{"formula": "ordered Ge₀.₂₅Si₀.₇₅", "sg": "R3m, #160", "xc": "GFN1-xTB (tight binding)", "volume [Å³/atom]": 22.5}
{"formula": "Sr₂PbSnO₆", "sg": "P4/mmm, #123", "xc": "GGA-PBEsol", "volume [Å³/atom]": 14.3}
{"formula": "ordered Sn₀.₃₇₅Ge₀.₆₂₅", "sg": "P3m1, #156", "case": "uniaxial strain ε = -1% along [11̄00]", "xc": "PET-OMat-S+D3(BJ) (machine-learned potential)", "volume [Å³/atom]": 27.5}
{"formula": "W2Mo2S7Se", "sg": "Cm", "case": "-1.2% biaxial strain in the (100) plane", "xc": "PET-OMat-S+D3(BJ) (machine-learned potential)", "volume [Å³/atom]": 17.5}
{"formula": "Cr₂S₃", "sg": "R3̄, #148", "case": "uniaxial strain ε = +0.8% along [0001]", "xc": "CHGNet 0.3.0 (machine-learned potential)", "volume [Å³/atom]": 17.6}
{"formula": "Ga₄NAs₃", "sg": "R3m, #160", "xc": "GGA-PBE", "volume [Å³/atom]": 20.7}
{"formula": "HfSnO₄", "sg": "P4̄m2, #115", "xc": "DFT-LDA", "volume [Å³/atom]": 11.0}
{"formula": "Co₂NCl", "sg": "P3m1, #156", "xc": "PET-OMat-S (machine-learned potential)", "volume [Å³/atom]": 12.9}
{"formula": "GaAl₂AsSb₂", "sg": "Imm2, #44", "case": "at 1.5 GPa", "xc": "GGA-PBEsol", "volume [Å³/atom]": 26.3}
{"formula": "Si₆GeC₅", "sg": "P31m, #157", "case": "+2% biaxial strain parallel to (0001)", "xc": "PET-OMat-S (machine-learned potential)", "volume [Å³/atom]": 12.4}
{"formula": "TiNbRu₂", "sg": "P4/mmm, #123", "xc": "GGA-PBE", "volume [Å³/atom]": 15.3}
{"formula": "Fe2SSe", "sg": "P-6m2", "case": "at 2 GPa", "xc": "r2SCAN+SOC", "volume [Å³/atom]": 13.1}